- Al7 B1 N8 (space group Cm), substitutional Pt on the Al site (PtAl), ordered alloy, Wyckoff position 4b, coordinated by 4 N at an average distance of 1.90 Å: hybrid DFT (HSE06) (remark: a further charge may be stable) highest thermodynamically stable charge state 3 e, lowest stable defect charge state -3 e
- m-zirconia, Si–Ti complex (SiZr–TiZr), charge -1, spin 1/2, about C1 symmetry, nucleus: Zr with 7 O at 2.07 to 2.25 Å, 3.37 Å from the atom with the most spin: PBEsol on HSE06 geometries net spin within the atom's Voronoi cell 0.006 electrons
- amorphous oxide with a metal composition of In:Ga:Zn = 3:2:1, Ga atom (bonded to 4 O; 3.04 Å from the defect) at an O vacancy (charge +2; the missing O was bonded to 1 In, 2 Ga and 1 Zn; nearest metals In at 2.3 Å, Ga at 2.3 Å, Ga at 2.4 Å, Zn at 2.9 Å and Ga at 3.0 Å): DFT (r2SCAN) (remark: not checked against measurements; a learned potential made the glass; without the cell's charged background, about 0.2 eV higher per unit of positive charge; with the core hole its sign may differ) Ga 1s binding energy shift in the initial-state approximation, relative to the Ga mean in the pristine film -0.09 eV, initial-state Ga 1s core-level binding energy shift relative to the same atom in the defect-free structure 0.11 eV
- substitutional hafnium (Hf_Al) near the interface in an amorphous HfO2-on-Al2O3 stack, both layers amorphous, 1.1 Å from interface 1 in a-Al2O3, coordinated by 5 O: hybrid DFT (HSE06) (remark: one site in one model) total spin moment in charge state +1 0.00 Bohr magnetons, shortest bond length of the Hf atom, to O, charge state +1 2.014 Å, net atomic charge on the Hf atom from IAO population analysis, charge state +1 1.63 e
- product complex of the gas-phase ligand exchange Cu(iPr-amd) + AlI3 → CuI + Al(iPr-amd)I2, singlet; iPr-amd: N,N'-diisopropylacetamidinate: r2SCAN-D4//ωB97X-D3(BJ) (remark: not checked against measurements) H(298 K) − ΣH(free reactants, 298 K) -351.7 kJ/mol
- α-cristobalite SiO2(101) with 4.9 Q3 silanols (single Si-OH) per nm², reaction O-Co(C5H5)* + HCOOH → O-Co(O2CH)* + CpH (co-reactant's ligand exchange; following O-H* + CoCp2 → O-Co(C5H5)* + CpH; the grafted Co is bonded to one O and one OH of the surface), in-plane supercell area 1.63 nm²: ωB97M-V//r2SCAN+rVV10 (remark: not checked against measurements; its electronic state is in doubt; the reference surface isn't in its lowest form) ΔE_ads before reaction (negative if bound) -0.89 eV, E_rxn (separated products vs. separated reactants) -0.42 eV, energy of reaction from isolated reactants to isolated products, at the best site identified -0.52 eV, reaction energy from separated reactants to adsorbed products, before desorption -0.54 eV
- interstitial Ni atom in low-density a-SiO2, ensemble mean over amorphous models, lowest-energy site in each: r2SCAN+rVV10 on r2SCAN geometries (remark: not checked against measurements; the glass is a bond-switching model) double donor level (2+/+) above Ev 1.32 eV, donor level (+/0) above Ev 3.90 eV, acceptor level (0/−) above Ev 4.94 eV
- isolated-molecule (gas-phase) reaction Nb(N(CH3)2)5 + N2H4 → Nb(N(CH3)2)4(NH2NH) + HN(CH3)2: transition-state theory with Eckart tunneling on ωB97M-V//ωB97X-D3(BJ) (remark: this method missed its lab check on rates) base-10 logarithm of the high-pressure-limit probability of reaction per collision at 100 °C -10.8, base-10 logarithm of the high-pressure-limit probability of reaction per collision at 200 °C -10.0, base-10 logarithm of the high-pressure-limit probability of reaction per collision at 300 °C -9.4, base-10 logarithm of the high-pressure-limit probability of reaction per collision at 400 °C -8.9
- originally bare GaN(10-10) in which 2.0 N per nm² were replaced by 3 F apiece, 0.99 nm² slab cell: r2SCAN+rVV10 Ev of the slab's upper half relative to E_vac -8.32 eV, conduction band minimum of the slab's upper half relative to vacuum -5.32 eV
- pre-reactive complex for the protonolysis reaction Al(CH3O)2Cl + CH3OH → Al(CH3O)3 + HCl in the gas phase, multiplicity: singlet: ωB97X-D3(BJ) distance between the H and Cl atoms that become bonded in the reaction 3.51 Å, hydrogen-chlorine bond order from Mayer analysis for the bond that the reaction forms 0.00
- cluster of 3 Au atoms on Mo(110) precovered with 0.5 ML of O at threefold sites in a (2×1) pattern, no chemical reaction with the support: DFT (PBEsol) (remark: the same calculation in r2SCAN+rVV10 missed its lab check) ΔE(upright or heaped − flat-lying) 0.74 eV
- nonpolar o-phase (Pbcn) HfO2 (100) film with 6 layers of metal ions and vacuum on both sides, orientation referred to a 4.9 Å × 5.7 Å × 5.2 Å cell, in-plane strain εxx = εyy = -3%, uncovered faces: one-shot HSE06 on r2SCAN+rVV10 orbitals and geometries (remark: not checked against measurements; it may have no barrier to the lower form; only metastable; the k-mesh can miss a band edge) electron affinity (EA) from the bulk conduction band minimum, higher-vacuum-level face 2.10 eV, bulk-based EA of the surface with the lower E_vac 1.86 eV
- anatase (titanium dioxide), substitutional Zn on the Ti site (ZnTi), total magnetic moment 1 μB for q = -1 and 0 μB for q = -2: hybrid DFT (HSE06) (remark: one charge is never the lowest (negative U); from an extrapolated curve; such barriers missed their lab check, and real ones can be far lower) activation barrier for capture of an electron at charge -1, Marcus model 0.26 eV
- HCOOH* → COOH* + H* on Rh(211) precovered with 9.4 CO/nm², slab cell with a surface area of 1.07 nm²: harmonic transition-state theory on optB88-vdW//rev-vdW-DF2 (remark: the same calculation in rev-vdW-DF2 missed its lab check on clean surfaces' barriers; the barrier may be too high, as the path starts above the reactants' lowest state) log10 k_fwd (s⁻¹) at 200 °C 2.4, log10 k_fwd (s⁻¹) at 300 °C 4.1, log10 k_fwd (s⁻¹) at 400 °C 5.4
- rhombohedral bismuth telluride, substitutional Na on the Bi site (NaBi): hybrid DFT (HSE06) (remark: a further charge may be stable; this method missed its lab check) highest thermodynamically stable charge state 0.00 e, lowest stable defect charge state -2 e
- gaseous Zr(NHtBu)(OMe)3, name: (tert-butylamido)trimethoxozirconium: ωB97M-V//ωB97X-D3(BJ) cation relaxation energy (E_relaxed − E_neutral geometry) -0.66 eV
- Cd1 Mg3 Te4 (space group P-43m), substitutional W on the Cd site (WCd), ordered alloy, at the chemical-potential limit that minimizes the defect formation energy, μ_W = 0 eV and μ_Cd = -0.86 eV referenced to the elements: r2SCAN+rVV10 with HSE06 band edges (remark: an unsure finite-size correction; not checked against measurements) ΔEf(q = +3) with the Fermi energy at the VBM 1.77 eV
- Mg at the Σ9 (114)[1-10] symmetric tilt grain boundary in fcc Cu, substituting for Cu 3.2 Å from the boundary plane, one solute atom per 1.08 nm²: DFT (r2SCAN) (remark: this method missed its lab check) energy change on moving the solute from a substitutional site in bulk Cu to the segregation site 0.03 eV
- zircon-type hafnium silicate, La–Ti complex (LaHf–TiHf), charge -1, atom: O with 1 Si at 1.58 Å, 1 Hf at 1.98 Å and 1 Ti at 2.69 Å, 2.7 Å from the defect: DFT (r2SCAN) QTAIM atomic charge of O in the ground state -1.47 e, shift in the QTAIM atomic charge of O from its value in the defect-free crystal 0.01 e
- F adatom on Ru(0001) precovered with 13.8 O atoms per nm², slab cell with a surface area of 1.02 nm²: rev-vdW-DF2 net atoms-in-molecules (AIM) charge of the adsorbate -0.55 e, adsorbate-induced work function change 0.27 eV, top harmonic vibrational frequency of the adsorbed species 475 1/cm
- amorphous oxide of Ga and Zn in the atomic ratio 2:1, O atom (bonded to 2 Ga and 1 Zn; 2.65 Å from the defect) at an O vacancy holding two H (charge +2; as one H on metal and a hydroxyl; the missing O was bonded to 2 Ga and 2 Zn; nearest metals Ga at 1.9 Å, Zn at 1.9 Å, Ga at 2.4 Å, Zn at 2.5 Å and Zn at 3.3 Å): LAK on r2SCAN geometries (remark: such values missed their lab check; a learned potential made the glass) ¹⁷O C_Q 4.59 MHz
- HfC (space group Fm-3m), dissolved Si, rich limits set by the pure elements or spontaneous vacancies, ignoring other compounds: PBEsol on r2SCAN geometries (remark: the same calculation in r2SCAN missed its lab check; this route is in doubt) equilibrium activation energy Q for diffusion via Hf vacancies in the Hf-rich limit, measured from its lowest-energy site 13.37 eV, equilibrium Ea for Hf-vacancy-assisted diffusion from the ground-state site, C-rich 9.71 eV
- (0001)-oriented wurtzite Al0.67Sc0.33N between short-circuited titanium-terminated TiN(111) electrodes, 8 cation planes thick, ordered alloy with zigzag chains of the rarer cation, rock-salt TiN strained to fit the film, abrupt single-domain model, with 1 N removed and 1 O added for each outermost cation at its top interface, polarized toward the top interface, at the interface that the polarization points away from: r2SCAN+rVV10 (remark: not checked against measurements; the electrode is strained by up to 5.6%) height of the first electrode layer above the film's outermost cations 2.45 Å, out-of-plane buckling of the electrode's atomic layer adjacent to the film 0.08 Å, net charge of the nearer electrode half by Bader partitioning, normalised to interface area 5.61 e/nm², mean Bader charge on the outermost nitrogen atoms of the film -2.19 e, max. height of film N above the film's terminating cation layer 0.83 Å
- the gas-phase oxidative addition Mo(CH2CHCHCH2)2 + Si2H6 → Mo(CH2CHCHCH2)2(SiH3)2: r2SCAN-D4//ωB97X-D3(BJ) (remark: the same calculation in ωB97M-V missed its lab check on activation energies) TS enthalpy relative to isolated reactants (triplet surface, T = 298 K) 18.4 kJ/mol
- α-quartz GeO2 (space group P3121), F on O's site, net spin 0 μB at charge +1 and 1 μB at charge 0: HSE06 + one-dimensional multiphonon theory (remark: one charge is never the lowest (negative U); one vibration describes it poorly; from an extrapolated curve; other routes probably dominate; such values missed their lab check badly, and real capture can be far faster) σn(T = 300 K) for direct multiphonon capture of an electron at a defect of charge +1 3.1e-15 cm², σn(T = 150 K) for direct multiphonon capture of an electron at a defect of charge +1 5.2e-17 cm², σn(T = 450 K) for direct multiphonon capture of an electron at a defect of charge +1 1.6e-14 cm², Cn (300 K, direct multiphonon capture, defect charge q = +1 before capture) 5.6e-08 cm³/s, thermal activation energy of σn near 300 K, electron capture at q = +1 0.12 eV
- Mg1 O2 Zn1 (space group Pmc2_1), Si in an interstitial position (Si_i), ordered alloy: DFT (r2SCAN) nearest-neighbour Si–O distance, charge state +4 1.63 Å, nearest-neighbour Si–O distance, charge state +2 1.68 Å
- near-interface Ge dangling bond with two Si and one Ge back-bonds at SiO2 on strain-relaxed Si0.75Ge0.25(001), 0.9 Å into the Si0.75Ge0.25 from interface 1, total charge 0, reaction: Ge• + HCl → Ge-Cl + H: HISS (remark: one path at one site in one model; an end point may not be fully relaxed; not checked against measurements) E(separated products) − E(separated reactants) 1.14 eV
- cubic yttrium oxide, Al–Hf complex (AlY–HfY), charge 0, spin 1/2, on the Y site with 6 O at a mean 2.28 Å and the Y site with 6 O at a mean 2.28 Å, about C1 symmetry, nucleus: Y with 6 O at 2.24 to 2.52 Å, with the most spin: hybrid DFT (HSE06) (remark: hardly checked against measurements for such a metal; the orbital term is left out, and may be large; the isotropic part lacks core polarization) A_iso(⁸⁹Y) -60.6 MHz, ⁸⁹Y dipolar hyperfine coupling constant T (A∥ = A_iso + 2T) -2.10 MHz
- SiH2Cl adsorbed on Ru/Si-terminated CsCl-type RuSi(110) precovered with 7.2 Cl per nm², slab cell with a surface area of 0.97 nm²: optB88-vdW//rev-vdW-DF2 (remark: the same calculation in rev-vdW-DF2 missed its lab check on clean surfaces) formation energy w.r.t. SiH4(g) + HCl(g) + H2(g) -1.64 eV, adsorption energy difference from the bare surface (positive if weaker) 0.49 eV
- amorphous oxide of Ga and Zn in the atomic ratio 1:1, Zn atom (with a share of the trapped electrons; neighbours O at 1.95, 1.96 and 2.50 Å; nearest metal Ga at 2.34 Å; 2.27 Å from the defect) at interstitial H (charge -1; as a hydroxyl; nearest metals Zn at 2.2 Å, Zn at 2.3 Å, Zn at 2.4 Å, Zn at 2.5 Å and Zn at 2.8 Å): DFT (r2SCAN) (remark: a learned potential made the glass; metals trap two of the electrons; includes a lasting rearrangement of the glass) change in s-orbital occupation in the atomic sphere relative to the same atom in the defect-free structure 0.12
- cassiterite (tin dioxide), Ga–Nb complex (GaSn–NbSn), charge +1, spin 1/2, about Cs symmetry, nucleus: Sn with 6 O at 2.05 to 2.09 Å, 4.72 Å from the atom with the most spin, mean of 2 alike: hybrid DFT (HSE06) (remark: the isotropic part lacks core polarization) isotropic ¹¹⁹Sn hyperfine coupling constant A_iso 19.6 MHz, A_dip(¹¹⁹Sn) (A∥ = A_iso + 2A_dip) -1.10 MHz
- 3C-SiC (space group F-43m), interstitial Si, net spin 1 μB at charge +1 and 0 μB at charge 0: DD-r2SCAN (remark: one charge is never the lowest (negative U); such values missed their lab check) 0 K emission peak width (FWHM) for capture of a CBM electron by the +1 charge state 0.35 eV, spectral width of the emission at T = 0 K (h⁺ capture, initial q = 0) 0.38 eV